Calculated properties

## Mo2Zn3O9 (P21/m), (001) surface plane
the study of adsorption in HSE06 (starting from r²SCAN's structures) results
E_ads of CO (HSE06): -0.36 eV

## MoGeAs (C2/m), (20-1) surface plane
the study of adsorption in HSE06 (starting from r²SCAN's structures) results
E_ads of CO (HSE06): -1.401 eV

## MgSnP2 (I-42d), (001) surface, slab: large
the study of adsorption in HSE06 (starting from r²SCAN's structures) results
E_ads of CO (HSE06): -0.26 eV

## InScTe3 (Cmc21), (010) surface plane
the study of adsorption in HSE06 (starting from r²SCAN+rVV10's structures) results
E_ads of CO (HSE06): 0.02 eV

## ZnTi3B4 (P-6m2), (0001) surface plane
the study of adsorption in HSE06 (starting from r²SCAN's structures) results
E_ads of CO (HSE06): -3.372 eV

## GaAs3O6 (Cmc21), (010) surface plane
the study of adsorption in HSE06 (starting from r²SCAN+U's structures) results
E_ads of CO (HSE06): -0.09 eV

## copper tetracyanonickelate (Cmcm), (001) surface plane
the study of adsorption in HSE06 (starting from r²SCAN+rVV10's structures) results
E_ads of CO (HSE06): -0.06 eV

## Al2MgSiN4 (I-42m), (102) surface plane
the study of adsorption in HSE06 (starting from r²SCAN+rVV10's structures) results
E_ads of CO (HSE06): -1.32 eV

## AgF2 (Pbcn), (110) surface
the study of adsorption in HSE06 (starting from r²SCAN+rVV10's structures) results
E_ads of CO (HSE06): -0.08 eV

## AuCs4Cl3 (Cmmm), (201) surface plane
the study of adsorption in HSE06 (starting from r²SCAN+rVV10's structures) results
E_ads of CO (HSE06): -0.04 eV

## InPS4 (I-4), (100) surface plane
the study of adsorption in HSE06 (starting from r²SCAN+rVV10's structures) results
E_ads of CO (HSE06): -0.20 eV

## 3R-copper aluminum oxide, (01-12) surface plane
the study of adsorption in HSE06 (starting from r²SCAN's structures) results
E_ads of CO (HSE06): -0.24 eV

## AlPt7Sr2P3 (I-4m2), (001) surface plane
the study of adsorption in HSE06 (starting from r²SCAN's structures) results
E_ads of CO (HSE06): -1.412 eV

## ordered Bi2Te1.5S1.5 (R3m), (11-20) surface plane
the study of adsorption in HSE06 (starting from r²SCAN+rVV10's structures) results
E_ads of CO (HSE06): -0.09 eV

## CsCl-type RuHf, (110) surface plane
the study of adsorption in HSE06 (starting from r²SCAN's structures) results
E_ads of CO (HSE06): -2.406 eV

## ordered Zr0.125Ti0.875N (Fm-3m), (100) surface plane
the study of adsorption in HSE06 (starting from r²SCAN's structures) results
E_ads of CO (HSE06): -0.674 eV

## LiTbS2 (R-3m), (10-14) surface, slab: large
the study of adsorption in HSE06 (starting from r²SCAN+rVV10's structures) results
E_ads of CO (HSE06): -0.34 eV

## SbSiTe3 (R-3), (0001) surface plane
the study of adsorption in HSE06 (starting from r²SCAN+rVV10's structures) results
E_ads of CO (HSE06): 0.01 eV

## BeSiP2 (I-42d), (110) surface
the study of adsorption in HSE06 (starting from r²SCAN's structures) results
E_ads of CO (HSE06): -0.66 eV

## MgLi2GeTe4 (I-4), (110) surface plane
the study of adsorption in HSE06 (starting from r²SCAN's structures) results
E_ads of CO (HSE06): -0.29 eV

## ZrSe2S (P21/m), (001) surface plane
the study of adsorption in HSE06 (starting from r²SCAN+rVV10's structures) results
E_ads of CO (HSE06): 0.02 eV

## half-Heusler MgLiP (F-43m), (110) surface plane
the study of adsorption in HSE06 (starting from r²SCAN+rVV10's structures) results
E_ads of CO (HSE06): -0.28 eV

## AuZnRbS2 (Cmme), (010) surface plane
the study of adsorption in HSE06 (starting from r²SCAN+rVV10's structures) results
E_ads of CO (HSE06): -0.08 eV

## Cu2Y3CsTe6 (C2/m), (20-1) surface plane
the study of adsorption in HSE06 (starting from r²SCAN's structures) results
E_ads of CO (HSE06): -0.43 eV

## CsC2AsH6Se2 (C2/c), (110) surface plane
the study of adsorption in HSE06 (starting from r²SCAN's structures) results
E_ads of CO (HSE06): -0.05 eV

## Hf3SiC2 (P63/mmc), (10-10) surface plane
the study of adsorption in HSE06 (starting from r²SCAN's structures) results
E_ads of CO (HSE06): -1.497 eV

## zinc molybdate (P2/c), (010) surface plane
the study of adsorption in HSE06 (starting from r²SCAN's structures) results
E_ads of CO (HSE06): -0.19 eV

## GeSiTe3 (P-31m), (0001) surface plane
the study of adsorption in HSE06 (starting from r²SCAN+rVV10's structures) results
E_ads of CO (HSE06): 0.02 eV

## YZr3Ir2 (Pmc21), (010) surface
the study of adsorption in HSE06 (starting from r²SCAN's structures) results
E_ads of CO (HSE06): -2.514 eV

## BiRbO2 (C2/c), (010) surface plane
the study of adsorption in HSE06 (starting from r²SCAN+rVV10's structures) results
E_ads of CO (HSE06): -0.41 eV